First-principles data

When substitutional W on the Nb site (W_Nb) (next to 6 Sb) in TaNb3As2Sb2 (Pmm2) (16.7% W) is calculated with r2SCAN, the calculated highest occupied to lowest unoccupied eigenvalue gap is 0.000 eV. We ran PBE on S substituting for N (site 1 of 6) in Hf2TiNb3N6 (P3m1) (1 in 24) and found that its density of electronic states g(E) within roughly 0.4 eV on either side of the Fermi level is 0.335 states/eV per atom.